Calculated properties

With r²SCAN molecular dynamics, we obtain for the recoil ejection of TiH from the surface of bare TiN(100) + 2.8 H/nm² (single trajectory, recoil energy 8.873 eV, whole TiH group kicked along the outward surface normal, 5 Ti–N bonds to the surface, group's Ti atom 1.74 Å below the topmost atom, 0.71 nm² cell, 0 K) a PE gain (t = 8.8 fs) of 0.80 eV, a PE gain (t = 19.3 fs) of 2.75 eV, a PE gain (t = 29.8 fs) of 4.78 eV, a PE gain (t = 44.8 fs) of 6.05 eV, a PE gain (t = 64.3 fs) of 7.22 eV and a PE gain (t = 91.3 fs) of 7.84 eV.

Calculations on one impact of a neutral 25 eV Ar atom on dimerized Si(100) (2×1) with a single Br chemisorbed on every dimer atom (perpendicular incidence, impact site 0.1 Å from the centre of the largest hollow among the top atoms, path missing Si (1.2 Å below the top) by 1.90 Å and Si (2.5 Å below the top) by 0.15 Å, slab temperature 0 K, depth origin at the host's highest atom, increasing downward) with r²SCAN molecular dynamics (remark: one trajectory, not a mean) yield a PE gain (t = 568 fs) of 13.56 eV.

With r²SCAN molecular dynamics, we obtain for the recoil ejection of HfF from the surface of amorphous HfO<sub>2</sub> with 2 F substituted for each O at 7.5 per nm², from the bare surface (single trajectory, 15.19 eV kick to the whole HfF group along the outward normal (1 Hf-O and 5 Hf-F surface bonds, Hf 2.21 Å below the topmost atom), 1.19 nm² surface cell at 0 K) (remark: may be off, as the trajectory didn't conserve energy well; a learned potential made the glass) a PE gain (t = 142.19 fs) of 8.30 eV, a PE gain (t = 166.19 fs) of 8.29 eV, a PE gain (t = 190.19 fs) of 7.96 eV, a PE gain (t = 214.19 fs) of 8.87 eV and a PE gain (t = 241.14 fs) of 8.68 eV.

Calculations on one impact of a neutral 50 eV Ar atom on bare Si0.5Ge0.5(100), with buckled dimers (p(2×2)) (incident at 30° from the normal, on a line that passes 1.60 Å from Ge 1.5 Å below the top and 0.75 Å from Ge 2.9 Å below the top, slab at 0 K, depths below the host's highest atom, negative above it) with r²SCAN molecular dynamics (remark: one trajectory, not a mean) yield a PE gain (t = 166.2 fs) of 15.25 eV and a PE gain (t = 502.2 fs) of 7.41 eV.

With r²SCAN molecular dynamics, we obtain for one impact of a neutral 35 eV Ar atom on two-dimensional WSe<sub>2</sub> monolayer (incidence angle 0°, b = 0.51 Å from the topmost Se and b = 1.48 Å from W 1.7 Å below the top, T<sub>slab</sub> = 0 K, depth below the uppermost host atom, negative above) (remark: one trajectory, not a mean) a PE gain (t = 671.8 fs) of 12.02 eV.